Compound	Symmetry	Functional	Bare conduction-electron plasma energy Ep [eV]	Unscreened plasma energy (minimum over polarisation directions) [eV]	First (lowest) plasmon energy [eV]	Total solar absorptance of an opaque surface [%]	VLT (10 nm film) [%]	Bandwidth of hyperbolic dispersion [eV]
Sr2ScNi3As4	P-4m2, no. 115	r2SCAN meta-GGA	2.73	1.09	15.20	56	42	0.00